- KI [Fm-3m]: revPBE longitudinal speed of sound 2.32 km/s, transverse speed of sound 1.33 km/s, Debye temperature 118 K [expt.: longitudinal speed of sound = 2.54 km/s (rock salt, single crystal, 298 K, Hill average of single-crystal constants, ultrasonic pulse), transverse speed of sound = 1.371 km/s (NaCl structure, polycrystal, derived from elastic constants and density, VRH average), Debye temperature = 131 K (NaCl structure, 298 K, from elastic constants)]
- rock-salt CaO [Fm-3m]: BLYP longitudinal speed of sound 7.83 km/s, transverse speed of sound 4.72 km/s, Debye temperature 638 K [expt.: longitudinal speed of sound = 7.945 km/s (lime, polycrystal, 298 K, 98% dense, ultrasonic interferometry), transverse speed of sound = 4.92 km/s (298 K), Debye temperature = 673 K (rock salt, single crystal, 298 K, from elastic constants, Hill average from single-crystal constants)]